Task: estimate the HSE06 (relaxed in HSE06) result for O-site vacancy in a low-density amorphous InGaZnO₄ model (4.75 g/cm³) (mean over samples, Fermi level at the conduction band minimum, against ½O2) (remark: a learned potential made the glass; not checked against measurements).
Answer: min. E_f over sites (charge state +2) 2.84 eV and min. E_f over sites (charge state 0) 2.38 eV

Task: estimate the r2SCAN+rVV10 result for a free-standing (-111) film of 5 cation layers cut from monoclinic (P21/c) HfO2 (at -3% biaxial strain, bare) (remark: not checked against measurements).
Answer: ⟨d_M–O⟩ for surface μ_2-O 1.96 Å, Bader partial charge averaged over surface oxygen atoms bridging 2 cations -1.21 e, ⟨d_M–O⟩ for surface μ_3-O 2.10 Å, Bader partial charge averaged over surface oxygen atoms bridging 3 cations -1.32 e, ⟨d_M–O⟩ for surface μ_4-O 2.16 Å and Bader partial charge averaged over surface oxygen atoms bridging 4 cations -1.35 e